Computed values

When the reaction O-[C6H15Si]* + HfCl4 → O-HfCl3* + [C6H15Si]Cl at a full inhibitor layer of (tert-butyl)(dimethylamino)dimethylsilane (bound by SiMe2(tBu)(NMe2) + H* → SiC6H15* + C2H7N; 2.1 per nm²), less one molecule per cell, on a-SiO2 (4.1 OH/nm²) (1.45 nm² cell, gas at 10 Pa) is calculated with transition-state theory on HSE06-D3(BJ)//r2SCAN+rVV10 (remark: not checked against measurements; one patch of a glass that a learned potential made; the slab has a lower form; with estimated vibrations), the log10 of the net rate per site in s⁻¹, ignoring competing reactions (150 °C) is -14.9, the log10 of the net rate per site in s⁻¹, ignoring competing reactions (250 °C) is -11.4 and the log10 of the net rate per site in s⁻¹, ignoring competing reactions (350 °C) is -9.7.
When the reaction Mo(cht)(CO)3 → Mo(cht)(CO)2* + CO* (Mo(cht)(CO)3 = tricarbonyl(cycloheptatriene)molybdenum) at a full inhibitor layer of ethanol (bound by EtOH → C2H5O* + ½ H2; 6.7 per nm²), less one molecule per cell, on bare W(110) slab (1.48 nm² cell, gas at 10 Pa) is calculated with transition-state theory on optB88-vdW//r2SCAN+rVV10 (remark: not checked against measurements; a higher saddle may lie on the way; a spectator ligand has slipped on or left its metal; from a constrained structure, not a true saddle; the reference layer relaxed to a lower form; with estimated vibrations), the log10 of the net rate per site in s⁻¹, ignoring competing reactions (150 °C) is -26.0, the log10 of the net rate per site in s⁻¹, ignoring competing reactions (250 °C) is -21.9 and the log10 of the net rate per site in s⁻¹, ignoring competing reactions (350 °C) is -19.0.
When the reaction TiI4 → TiI3* + I* at a full inhibitor layer of aniline (bound by aniline → C6H6N* + ½ H2; 1.9 per nm²), less one molecule per cell, on bare Ru(0001) slab (1.57 nm² cell, gas at 10 Pa) is calculated with transition-state theory on r2SCAN+rVV10 (remark: not checked against measurements; an unconfirmed saddle; other bonds change too; with estimated vibrations), the log10 of the net rate per site in s⁻¹, ignoring competing reactions (250 °C) is 4.0, the log10 of the net rate per site in s⁻¹, ignoring competing reactions (400 °C) is 3.9 and the log10 of the net rate per site in s⁻¹, ignoring competing reactions (550 °C) is 3.9.
When the reaction [C4H12O3Si]* + Mo(CO)6 → [C4H12O3Si]Mo(CO)5* + CO at a full inhibitor layer of butyltrihydroxysilane (bound by Si(nBu)(OH)3 → SiC4H11O3* + ½ H2; 5.2 per nm²), less one molecule per cell, on bare Mo(110) slab (1.54 nm² cell, gas at 10 Pa) is calculated with transition-state theory on optB88-vdW//r2SCAN+rVV10 (remark: not checked against measurements; from a constrained structure, not a true saddle; the final products' energy is unknown; the reference layer relaxed to a lower form; with estimated vibrations), the log10 of the net rate per site in s⁻¹, ignoring competing reactions (150 °C) is -53.2, the log10 of the net rate per site in s⁻¹, ignoring competing reactions (250 °C) is -43.7 and the log10 of the net rate per site in s⁻¹, ignoring competing reactions (350 °C) is -37.2.
We ran transition-state theory on HSE06-D3(BJ)//r2SCAN+rVV10 on the reaction MoOF3* + H2 → MoHF3(OH)* on amorphous HfO2 at 6.7 OH per nm² with surface O-MoOF3* formed via O-H* + MoOF4 → O-MoOF3* + HF (1.19 nm² cell, gas at 10 Pa) (remark: not checked against measurements; one patch of a glass that a learned potential made; the precursor's own reaction is doubtful; the product can fall back, so it assumes a further step that takes 1 s; with estimated vibrations) and found that its log10 of the net rate per site in s⁻¹, ignoring competing reactions (150 °C) is -18.9, its log10 of the net rate per site in s⁻¹, ignoring competing reactions (250 °C) is -16.2, its log10 of the net rate per site in s⁻¹, ignoring competing reactions (350 °C) is -15.3 and its log10 of the net rate per site in s⁻¹, ignoring competing reactions (450 °C) is -14.5.
When the reaction RuO4 → RuO3* + O* at a full inhibitor layer of butyltrihydroxysilane (bound by Si(nBu)(OH)3 → SiC4H11O3* + ½ H2; 5.4 per nm²) on bare Cu(111) (1.48 nm² cell, gas at 10 Pa) is calculated with transition-state theory on r2SCAN+rVV10 (remark: not checked against measurements; a higher saddle may lie on the way; from a constrained structure, not a true saddle; the inhibitors move aside, over an unknown barrier; the product can fall back, so it assumes a further step that takes 1 s; the reference layer relaxed to a lower form; with estimated vibrations), the log10 of the net rate per site in s⁻¹, ignoring competing reactions (150 °C) is -28.3, the log10 of the net rate per site in s⁻¹, ignoring competing reactions (250 °C) is -25.2 and the log10 of the net rate per site in s⁻¹, ignoring competing reactions (350 °C) is -23.1.
We ran transition-state theory on r2SCAN+rVV10 on the reaction Co(CO)3(NO) → Co(CO)3* + NO* at a full inhibitor layer of butanethiol (bound by BuSH → C4H9S* + ½ H2; 5.6 per nm²) on clean TiN(100) surface (1.78 nm² cell, gas at 10 Pa) (remark: not checked against measurements; from a constrained structure, not a true saddle; its electronic state is in doubt; other bonds change too; the inhibitors move aside, over an unknown barrier; the product can fall back, so it assumes a further step that takes 1 s; the reference layer relaxed to a lower form; the top is only an upper limit; the top may be a constrained point on the way into the layer; with estimated vibrations) and found that its log10 of the net rate per site in s⁻¹, ignoring competing reactions (150 °C) is -37.2, its log10 of the net rate per site in s⁻¹, ignoring competing reactions (250 °C) is -33.1 and its log10 of the net rate per site in s⁻¹, ignoring competing reactions (350 °C) is -30.2.
We ran transition-state theory on r2SCAN+rVV10 on the reaction Ru(PhEt)(Et-chd) → Ru(PhEt)* + Et-chd (Ru(PhEt)(Et-chd) = (1-ethyl-1,4-cyclohexadiene)(ethylbenzene)ruthenium) on amorphous WO3 with 4.1 × 10¹⁴ OH/cm² (model of W native oxide) (1.46 nm² cell, gas at 10 Pa) (remark: this method missed its lab check on sticking probabilities; a lower path may exist; an electron probably moves on adsorption; an upper limit; crowded by its periodic images; from a constrained structure, not a true saddle; its electronic state is in doubt; one patch of a glass that a learned potential made; the adsorbed molecule is an ion; with estimated vibrations) and found that its log10 of the net rate per site in s⁻¹, ignoring competing reactions (150 °C) is -0.7, its log10 of the net rate per site in s⁻¹, ignoring competing reactions (250 °C) is -0.9, its log10 of the net rate per site in s⁻¹, ignoring competing reactions (350 °C) is -1.0 and its log10 of the net rate per site in s⁻¹, ignoring competing reactions (450 °C) is -1.0.
When the reaction N-[C6H12BO2]* + Ru(EtCp)2 → N-Ru(EtCp)* + [C6H12BO2]EtCp (Ru(EtCp)2 = bis(ethylcyclopentadienyl)ruthenium) at a full inhibitor layer of pinacolborane (bound by HBpin + H* → BC6H12O2* + H2; 1.7 per nm²) on amorphous Si3N4 film surface with NH2 and NH site densities of 4.3 and 4.3 nm⁻², respectively (1.16 nm² cell, gas at 10 Pa) is calculated with transition-state theory on HSE06-D3(BJ)//r2SCAN+rVV10 (remark: not checked against measurements; from a constrained structure, not a true saddle; its edge-sharing tetrahedra may be unusually reactive; one patch of a glass that a learned potential made; the final products' energy is unknown; the slab has a lower form; with estimated vibrations), the log10 of the net rate per site in s⁻¹, ignoring competing reactions (150 °C) is -69.3, the log10 of the net rate per site in s⁻¹, ignoring competing reactions (250 °C) is -56.4 and the log10 of the net rate per site in s⁻¹, ignoring competing reactions (350 °C) is -47.5.
When the reaction [C4H9S]* + MoO2Cl2 → Cl* + [C4H9S]MoO2Cl at a full inhibitor layer of butanethiol (bound by BuSH → C4H9S* + ½ H2; 7.0 per nm²), less one molecule per cell, on bare Rh(111) slab (0.99 nm² cell, gas at 10 Pa) is calculated with transition-state theory on r2SCAN+rVV10 (remark: not checked against measurements; from a constrained structure, not a true saddle; r2SCAN+rVV10's magnetism here may be an artefact; the reference layer relaxed to a lower form; the separated products may be too high; the top may be a constrained point on the way into the layer; with estimated vibrations), the log10 of the net rate per site in s⁻¹, ignoring competing reactions (250 °C) is -10.0, the log10 of the net rate per site in s⁻¹, ignoring competing reactions (400 °C) is -7.7 and the log10 of the net rate per site in s⁻¹, ignoring competing reactions (550 °C) is -6.3.
We ran transition-state theory on optB88-vdW//r2SCAN+rVV10 on the reaction [C2H5O]* + MoCl5 → Cl* + [C2H5O]MoCl4* at a full inhibitor layer of ethanol (bound by EtOH → C2H5O* + ½ H2; 5.4 per nm²) on bare Co(0001) slab (1.47 nm² cell, gas at 10 Pa) (remark: not checked against measurements; from a constrained structure, not a true saddle; its electronic state is in doubt; the adsorbed precursor is ionized, so this holds only at about one per cell; the product can fall back, so it assumes a further step that takes 1 s; the rate leaves out the wait in a deeper state, so may be far too fast; the separated products may be too high; the top may be a constrained point on the way into the layer; with estimated vibrations) and found that its log10 of the net rate per site in s⁻¹, ignoring competing reactions (250 °C) is -6.3, its log10 of the net rate per site in s⁻¹, ignoring competing reactions (400 °C) is -6.0 and its log10 of the net rate per site in s⁻¹, ignoring competing reactions (550 °C) is -7.4.